According to HSE06-D3(BJ)//r²SCAN+rVV10, the ligand transfer O* + Hacnac → O-H* + acnac* (acnac = 4-iminopent-2-en-2-olate), which hands acnac to a top Si atom (originally bonded to 4 O) on amorphous SiO2 bearing 1.4 free OH groups per nm² (1.45 nm² supercell) (remark: not checked against measurements; a higher saddle may lie on the way; another Si also takes a fifth neighbour, which the equation doesn't show; one patch of a glass that a learned potential made; the barrier may be largely the molecule's release from another site; the site is in a strained three-membered ring; the surface is metastable, as it has a lower form) has an activation barrier (from the adsorbed state) of 2.08 eV, a transition-state energy (relative to the separated reactants) of -0.19 eV and a reverse barrier of 1.01 eV. According to DFT (r2SCAN), a native O atom near the interface of HfO2 on Si(001) (0.1 Å into the amorphous HfO2 from interface 2, the lower (001) face of Si against HfO2, total charge +1, reaction: H in a bond of the channel → H on the interface's O) (remark: one path at one site in one model; an end point may not be fully relaxed; more than one step, with one saddle converged; the path dips below its end; not checked against measurements) has a reverse barrier of 0.97 eV. According to HSE06 on r²SCAN geometries, a Ga atom (bonded to 4 O; 3.67 Å from the defect) at interstitial H (charge -1; as H on metal; nearest metals In at 1.7 Å, Ga at 2.6 Å, In at 2.8 Å, In at 3.0 Å and In at 3.4 Å) in amorphous indium-gallium oxide (2:1 In:Ga) (remark: such values missed their lab check; a learned potential made the glass; usually not the lowest form at this charge; includes a lasting rearrangement of the glass) has a quadrupole coupling C_Q of ⁷¹Ga of 26.4 MHz. According to PBEsol ΔSCF on r²SCAN geometries, Ba on Hf's site next to Nb on Hf's site in monoclinic HfO2 in P21/c (charge -1, atom: O with 1 Nb at 1.87 Å, 1 Hf at 2.13 Å and 1 Ba at 2.59 Å, 1.9 Å from the defect) (remark: such values missed their lab check) has a core-level O 1s binding-energy shift (relative to the same site in the perfect crystal) of -0.08 eV and a core-level O 1s binding-energy shift (relative to the mean over O's sites in the perfect crystal) of -0.32 eV. At the PBEsol ΔSCF on r²SCAN+rVV10 geometries level, a surface In atom (bonded to 5 O, and to O of the adsorbate; 1.4 Å below the adsorbate-free surface's top heavy atom; one of 2 alike) beside reacted HCOOH (split into CHO2 (on In) and H (on O)) on bixbyite (Ia-3) In2O3 with a hydroxylated (111) face carrying bridging OH at an areal density of 3.4 nm⁻² (θ = 0.56 nm⁻²) (remark: other products may be lower) shows a core-level In 3d5/2 binding-energy shift (relative to the substrate's own line) of 0.26 eV. At the ωB97M-V//ωB97X-D3(BJ) level, the abstraction reaction Al(C2H5)3 + O → Al(C2H4)(C2H5)2 + OH in the gas phase (remark: this method missed its lab check on activation energies; the saddle lies below the separated products) shows an activation enthalpy at 298 K (from separated reactants, triplet path) of -155.4 kJ/mol. At the DFT (r2SCAN) level, an H atom (of a hydroxyl; nearest O at 0.984 and 1.55 Å; its O has Ga at 1.92 Å (which has 5 O), Zn at 2.17 Å (5 O), Zn at 2.31 Å (5 O)) at interstitial H (charge -1; as a hydroxyl; nearest metals Ga at 2.5 Å, Zn at 2.5 Å, Ga at 2.5 Å, Ga at 2.5 Å and Ga at 2.7 Å) in amorphous mixed oxide of indium, gallium and zinc in the atomic proportions 1:4:1 (remark: such values missed their lab check, which had only other elements; a learned potential made the glass; metals trap two of the electrons, and in HSE06 such forms are almost never as stable as charge +1; includes a lasting rearrangement of the glass) shows a quadrupole coupling C_Q of ²H of 0.217 MHz and a field-gradient asymmetry η of 0.04. At the LAK on r²SCAN+rVV10 geometries level, 2H-WSe2 (space group P63/mmc) with P replacing 1% of the Se atoms (3.2×10²⁰ cm⁻³) (layered bulk, neutral dopants in a periodic supercell, undoped r2SCAN+rVV10 lattice parameters, without SOC) (remark: not checked against measurements; the sampled k-points may miss some valleys) shows a Fermi level below the valence band edge (undoped host with as many holes in jellium) of 0.207 eV.